CaSn₂ZnO₄ [No. 44] was studied in r2SCAN+D3(BJ), where its formation energy equals -1.75 eV/atom.